Computed values

At the scalar-relativistic r2SCAN level, the B–C pair (neutral atoms, isolated) (lowest electronic state found, positive if the C end is positive) shows a dipole moment (0.6 Å apart) of 0.45 D, a dipole moment (0.7 Å apart) of 0.22 D, a dipole moment (0.8 Å apart) of -1.01 D, a dipole moment (0.9 Å apart) of -2.25 D, a dipole moment (1 Å apart) of 0.18 D and a dipole moment (1.1 Å apart) of 0.04 D.

At the rev-vdW-DF2 level, gaseous AlC8ClH19N, the monomer of Al2(NEt2)2(tBu)2Cl2 (from the crystal with space group P-1, 1 formula unit per primitive cell, hypothetical packing copied from the Ga analogue) shows a dipole moment of 2.26 D and a lowest harmonic wavenumber of 30 cm-1.

At the scalar-relativistic r2SCAN level, the Li–Tc pair (neutral atoms, isolated) (lowest electronic state found, positive if the Tc end is positive) shows a dipole moment (0.8 Å apart) of 2.81 D, a dipole moment (0.9 Å apart) of 2.63 D, a dipole moment (1 Å apart) of 2.36 D, a dipole moment (1.1 Å apart) of 2.04 D, a dipole moment (1.2 Å apart) of 1.67 D and a dipole moment (1.3 Å apart) of 1.14 D.

At the PBE0-D3(BJ) level, gaseous Ru(iPr-fmd)2 (iPr-fmd: N,N'-diisopropylformamidinato) shows a dipole moment of 0.00 D, a HOMO energy of -5.05 eV, a calculated HOMO-LUMO gap of 3.63 eV, a zero-point energy of 1137.2 kJ/mol, a standard entropy at 298 K of 682 J/(mol K) and a harmonic wavenumber of the strongest infrared band of 1622 cm-1.